First-principles data

With SevenNet-0 (machine-learned potential), we obtain for Cr2SeTe (P4mm) (remark: doubtful: it includes the strain energy of another functional's geometry) a formation energy of -0.22 eV/atom. With DFT (r2SCAN), we obtain for monoclinic NiPt7GeSi7 (Pm, No. 6) a formation energy of -0.63 eV/atom. With DFT (PBE), we obtain for rhombohedral Fe4Co (R-3m, No. 166) (remark: doubtful: it includes the strain energy of another functional's geometry) a formation energy of 0.25 eV/atom. Calculations on orthorhombic Cs2CuNbSe4 (Fddd, No. 70) with SevenNet-l3i5+D3(BJ) (machine-learned potential) yield a formation energy of -0.93 eV/atom.